{"formula": "orthorhombic In4Au8BiSb3", "sg": "Fmm2, orthorhombic", "xc": "r2SCAN", "density [g/cm³]": 11.62, "mean distance to the nearest neighbour [Å]": 2.839, "lattice constant a [Å]": 8.650, "lattice constant b [Å]": 11.26, "lattice constant c [Å]": 15.31, "mean distance from Bi to its 6 nearest neighbours [Å]": 2.964}
{"formula": "ZrNiGe", "sg": "Pnma", "case": "(010) surface, 7.7 Å film", "xc": "r²SCAN+rVV10", "density of states within about 0.2 eV of the Fermi level [states/eV per atom]": 0.774}
{"formula": "monoclinic W3MoS4Te4", "sg": "Cm, monoclinic", "case": "free-standing 2D crystal, 2-layer slab", "xc": "HSE06", "calculated smallest direct gap [eV]": 1.715}
{"formula": "tetragonal Ca4GeSe5", "sg": "I4, tetragonal", "case": "neutral Ge on the Ca site (Ge_Ca), cell size N_atoms = 30", "xc": "r2SCAN", "calculated widest gap near the Fermi level [eV]": 2.370, "calculated gap between filled and empty levels [eV]": 2.370}